Q: What does PBEsol give for MgAuZn2 in I4/mmm, No. 139?
A: The c13 is 80.08 GPa, the c33 is 118.3 GPa, the c44 is 50.39 GPa, the ν_H is 0.337, the longitudinal sound velocity v_l (polycrystalline) is 3.895 km s⁻¹ and the aggregate shear-wave velocity V_S is 1.932 km s⁻¹.

Task: estimate the r2SCAN result for a Va_Se^0 center in LiAgAl2Se4 in I-4, No. 82 (32-atom cell).
Answer: mean radial displacement of the defect's first coordination shell (positive outward) 0.009 Å and largest displacement magnitude among host-lattice atoms 0.617 Å

Task: estimate the PBE0-1/3 result for Pt4SeS3O16 in Imm2.
Answer: mean atomic volume 11.5 A^3/atom

Q: What does r2SCAN give for a CaMg5Cu2(010) slab in Immm, No. 71 (12.3 Å film) (remark: doubtful)?
A: The electronic density of states near the Fermi level (within about 0.2 eV) is 0.578 states/eV per atom.

Task: estimate the HSE06 result for the (010) surface of HfRuSi in Pnma (4.0 Å film) (remark: doubtful: it includes the strain energy of another functional's geometry).
Answer: surface energy 2.74 J/m²

Q: What does SevenNet-0 (machine-learned potential) give for a Va_P^0 center (site 2 of 5) in SbP5 in Cm, No. 8 (60-atom cell, Sb-rich) (remark: doubtful: it includes the strain energy of another functional's geometry)?
A: The E_form is 0.90 eV.

Q: What does SevenNet-0 (machine-learned potential) give for the (001) surface of Cd3O2Cl2 in P21/c (8.9 Å film)?
A: The surface energy is 0.39 J/m².

Task: estimate the r2SCAN result for Mg2Pt3Si in R-3m, No. 166.
Answer: lattice parameter a 5.430 Å and unit cell dimension c 11.29 Å